DFT results

PBEsol gives Ca2CuSi (Amm2) an intrinsic resistivity at 300 K of 27 uOhm cm.

PBEsol gives Pt2Cu2Al (I4/mmm) (on the lattice of Co2Cu2Al) a DOS near E_F (about ±0.2 eV) of 0.238 states/eV per atom.

PBEsol gives Mo6NiRh (Pm-3) an average volume per atom of 15 Å3/atom.

r²SCAN predicts that Tl2HSBr (P4mm) has a calculated smallest valence-to-conduction band gap at the same k-point of 1.848 eV.